{"formula": "MgZnGa3AlO8", "sg": "R3m", "xc": "PBEsol", "atomic volume [Å³/atom]": 10.2}
{"formula": "Al2Se3", "sg": "Cc", "case": "iodine incorporated on the selenium sublattice (I_Se) (site 1 of 3), substituted fraction x = 1/18", "xc": "PBE+D3(BJ)", "remark": "doubtful: it includes the strain energy of another functional's geometry", "substitution energy [eV]": 1.56}
{"formula": "HfZr3Pt4Ge4", "sg": "P-43m", "xc": "r²SCAN", "remark": "doubtful: it includes the strain energy of another functional's geometry", "alloy formation enthalpy from the F-43m parent compounds ZrPtGe and HfPtGe [meV per atom]": -0.262}
{"formula": "In4AlSb5", "sg": "Cm", "xc": "r²SCAN", "minimum distance between any two atoms [Å]": 2.678}
{"formula": "InAlN2", "sg": "P3m1", "case": "cadmium incorporated on the aluminum sublattice (Cd_Al) (site 2 of 2), substituted fraction x = 1/8", "xc": "PBEsol", "remark": "doubtful: the moment doesn't fit the electron count, so bands are partly filled on this k-mesh", "total magnetic moment per cell [Bohr magnetons]": 0.664, "largest local spin magnetic moment μ_spin [Bohr magnetons]": 0.144}
{"formula": "ilmenite-type MgSnO3", "case": "(0001) facet, 9.4 Å thick film", "xc": "PBEsol", "average nearest-neighbour interatomic distance [Å]": 1.993, "height difference between the highest and lowest nuclei in the film [Å]": 7.562, "minimum distance between any two atoms [Å]": 1.900}
{"formula": "WMoS2Te2", "sg": "P3m1", "case": "phosphorus incorporated on the tellurium sublattice (P_Te) (next to 3 Mo), substituted fraction x = 1/8", "xc": "SevenNet-l3i5+D3(BJ) (machine-learned potential)", "substitution energy [eV]": -0.41}
{"formula": "WTiO4", "sg": "I-4m2", "case": "(100) surface, 5.8 Å film", "xc": "PBE", "average DOS within approximately ±0.2 eV of the Fermi level [states/eV per atom]": 0.345}
{"formula": "MgO", "sg": "Fm-3m", "case": "(110) surface, 10.5 Å film", "xc": "PW91", "calculated minimum direct energy gap [eV]": 2.079, "observed": "bulk MgO (rock-salt, Fm-3m): band gap = 7.8 eV (approximate)"}
{"formula": "Sr2CaTeO6", "sg": "P21/c", "case": "N substituting for O (site 3 of 3), 4.17% N", "xc": "PBEsol", "total magnetic moment per cell [Bohr magnetons]": 1, "largest local spin magnetic moment μ_spin [Bohr magnetons]": 0.510}
{"formula": "ZrNiSi2", "sg": "Pmn2_1", "case": "(1 0 0) facet, 3.9 Å thick film", "xc": "PBE", "average nearest-neighbour interatomic distance [Å]": 2.429, "height difference between the highest and lowest nuclei in the film [Å]": 2.315, "minimum distance between any two atoms [Å]": 2.304}
{"formula": "WSTe", "case": "sheet", "xc": "vdW-DF-cx", "calculated widest band gap in the vicinity of the Fermi level [eV]": 1.075, "calculated E_LUMO − E_HOMO [eV]": 1.075}
{"formula": "HfO2", "sg": "Pca21", "case": "(010) surface, 5.0 Å film", "xc": "HSE06@PBE", "ionization energy [eV]": 8.36}
{"formula": "Ba2TiSnO6", "sg": "Fm-3m", "xc": "LDA", "unit-cell parameter a [Å]": 8.049, "crystal density [g/cm3]": 6.843, "average nearest-neighbour interatomic distance [Å]": 2.148, "average nearest-neighbor distance around Ba (CN = 12) [Å]": 2.846}
{"formula": "TaW2", "sg": "Fmmm", "xc": "PW91", "average DOS within approximately ±0.2 eV of the Fermi level [states/eV per atom]": 0.450, "average electron speed at the Fermi level [10⁵ m/s]": 7.590}
{"formula": "C54 TiGe2", "sg": "Fddd", "case": "(0 0 1) facet, 8.7 Å thick film", "xc": "PET-OMat-S (machine-learned potential)", "specific surface energy [J/m^2]": 1.32}
{"formula": "GaAlInN3", "sg": "P3m1", "case": "neutral interstitial nitrogen (N_i), 24-atom supercell, referenced to the pure elements", "xc": "PBEsol", "defect formation enthalpy ΔHf [eV]": 2.95}
{"formula": "InGa2AsSb2", "sg": "P3m1", "case": "Sn substituting for Sb (next to 1 Ga and 3 In), 1 in 8", "xc": "rSCAN", "average DOS within approximately ±0.4 eV of the Fermi level [states/eV per atom]": 0.105}
{"formula": "Sr2HfTiO6", "sg": "I4/m", "case": "(1 0 0) facet, 5.6 Å thick film", "xc": "PBEsol", "average nearest-neighbour interatomic distance [Å]": 2.005, "height difference between the highest and lowest nuclei in the film [Å]": 4.746, "minimum distance between any two atoms [Å]": 1.765}
{"formula": "1T-TiTe2", "sg": "P-3m1", "case": "2D form, 1 ML", "xc": "PBE+D3(BJ)", "average nearest-neighbour interatomic distance [Å]": 2.757, "height difference Δz between the highest and lowest atoms [Å]": 3.533, "unit-cell parameter a [Å]": 3.667}
{"formula": "Zn3S2Se", "sg": "Cm", "case": "neutral Zn vacancy (site 1 of 6), 36-atom cell", "xc": "LDA", "largest local spin magnetic moment μ_spin [Bohr magnetons]": 0.010}
{"formula": "TiSnS4", "sg": "Imma", "case": "(1 1 0) facet, 7.6 Å thick film", "xc": "r²SCAN", "ionization energy [eV]": 6.44}
{"formula": "Cd5S4Se", "sg": "Cm", "case": "manganese incorporated on the cadmium sublattice (Mn_Cd) (site 3 of 5), substituted fraction x = 1/15", "xc": "PBEsol", "calculated widest band gap in the vicinity of the Fermi level [eV]": 0.493, "calculated E_LUMO − E_HOMO [eV]": 0.493}
{"formula": "Sc6InN7", "sg": "C2/m", "case": "neutral missing scandium atom (v_Sc) (site 3 of 3), 42-atom supercell, referenced to the pure elements", "xc": "PBEsol", "defect formation enthalpy ΔHf [eV]": 9.58}
{"formula": "InAlPSb", "sg": "Pmm2", "xc": "r²SCAN", "atomic volume [Å³/atom]": 27.0}
{"formula": "NiTiTa2O8", "sg": "Imm2", "xc": "vdW-DF-C09", "largest local spin magnetic moment μ_spin [Bohr magnetons]": 1.519}
{"formula": "PtGe4", "sg": "P4/nbm", "case": "(1 0 1) facet, 7.6 Å thick film", "xc": "PBE", "average DOS within approximately ±0.2 eV of the Fermi level [states/eV per atom]": 0.293}
{"formula": "tistarite (Ti2O3)", "xc": "LDA", "remark": "doubtful", "average DOS within approximately ±0.2 eV of the Fermi level [states/eV per atom]": 0.415}
{"formula": "ScInO3", "sg": "R-3", "xc": "SevenNet-l3i5 (machine-learned potential)", "atomic volume [Å³/atom]": 12.6}
{"formula": "BaTaS3", "sg": "P63/mmc", "case": "(10-10) surface, 11.8 Å film", "xc": "PBE", "WF [eV]": 2.86}
{"formula": "LaGa2", "case": "(10-11) film, about 9 Å thick, with Ag for the outermost Ga", "xc": "PBEsol", "average DOS within approximately ±0.2 eV of the Fermi level [states/eV per atom]": 0.892}
{"formula": "GeSi3", "sg": "Pmn2_1", "case": "(1 0 0) facet, slab thickness 5.8 Å, H-passivated", "xc": "HSE06@PBE", "calculated minimum direct energy gap [eV]": 2.143}